First-principles data

Crystal  Symmetry  System  Functional  Remark  Result
θ-aluminium oxide  #12  Hf dopant on an Al site (HfAl), energetically preferred configuration in each charge state  hybrid DFT (HSE06)  not checked against measurements  transition level above valence band (0/-1) 5.83 eV; pressure coefficient of the transition level's height above the valence band (0/-1) 7 meV/GPa; pressure coefficient of the transition level's depth below the conduction band (0/-1) 39 meV/GPa
single fluorine atom adsorbed on a suspended GaS monolayer  -  -  rev-vdW-DF2  the same atoms are lower as another defect; such values missed their lab check  transition level above valence band (+1/0) 1.00 eV; transition level below conduction band (+1/0) 1.43 eV; transition level relative to the vacuum level (+1/0) -5.45 eV; transition level above valence band (0/-1) 1.27 eV; transition level below conduction band (0/-1) 1.16 eV; transition level relative to the vacuum level (0/-1) -5.18 eV
h-BN (monolayer, free-standing), defect: Re_B  -  -  hybrid DFT (HSE06)  such values missed their lab check  transition level above valence band (+1/0) 1.83 eV; transition level relative to the vacuum level (+1/0) -4.74 eV; transition level above valence band (0/-1) 5.08 eV; transition level relative to the vacuum level (0/-1) -1.49 eV
C-for-Se substitution in suspended single-layer penta-PdSe2  -  -  r²SCAN+rVV10 with spin–orbit coupling  such values missed their lab check  transition level above valence band (0/-1) 1.73 eV; transition level below conduction band (0/-1) -0.12 eV; transition level relative to the vacuum level (0/-1) -3.88 eV
InGaZnO4 (IGZO)  #10  O-H pair (O_i–H_i), ordered cation arrangement, most stable geometry at each charge q  DFT (r2SCAN)  not checked against measurements  transition level above valence band (+1/-1) 0.95 eV; pressure coefficient of the transition level's height above the valence band (+1/-1) -10 meV/GPa; pressure coefficient of the transition level's depth below the conduction band (+1/-1) 30 meV/GPa
ZnO (zinc(II) oxide)  -  Y dopant on a Zn site (YZn)  HSE06 + a hydrogenic model with r²SCAN's band mass  the host's gap may be too narrow; this method missed its lab check  transition level above valence band (+1/0) 2.51 eV; transition level below conduction band (+1/0) 0.03 eV
m-hafnium dioxide  -  H-C pair (H_i–C_O), at the O site with 3 Hf neighbors (average distance 2.08 Å), spin moment 1 μB in the +2 charge state and 0 μB in the +1 charge state  hybrid DFT (HSE06)  it has rearranged away from the named sites; one charge is never the lowest (negative U)  transition level above valence band (+2/+1) 2.45 eV; transition level below conduction band (+2/+1) 3.27 eV
CaF2 (calcium fluoride)  #225  Na dopant on a Ca site (NaCa), energetically preferred configuration in each charge state  DFT (r2SCAN)  not checked against measurements  transition level above valence band (0/-1) 0.25 eV; pressure coefficient of the transition level's height above the valence band (0/-1) 6 meV/GPa; pressure coefficient of the transition level's depth below the conduction band (0/-1) 61 meV/GPa